formula & case & method & remark & result \\
\hline
clean Si(001)-2×1, with its top layer of Ge & reaction Si2H6(g) → Si2H5* + H* (dissociative adsorption) at the two atoms of one dimer (bare Ge and bare Ge), 2.36 nm² cell & HSE06-D3(BJ)//r²SCAN+rVV10 & r2SCAN+rVV10 missed its lab check on barriers & activation barrier relative to the adsorbed state 0.58 eV; saddle-point energy relative to the separated reactants -0.16 eV; barrier for the reverse reaction 1.85 eV; E$_a$,overall (largest energy increase from any state to a later one) 0.58 eV \\
Cl/α-cristobalite SiO$_2$(101) at a coverage of 4.9 nm⁻² & etch step (*O)3SiCl + HF(g) + HF(g) → (*O)3SiF + HCl(g) + HF(g) (HF replacing Cl, with a second HF as the proton's relay), simulation box with 1.63 nm² in-plane area & HSE06-D3(BJ)//r²SCAN+rVV10 & r2SCAN+rVV10 missed its lab check on barriers & activation barrier relative to the adsorbed reactants 1.20 eV; relative TS energy (separated reactants = 0) 0.70 eV; activation energy of the reverse reaction starting from the adsorbed products 1.59 eV \\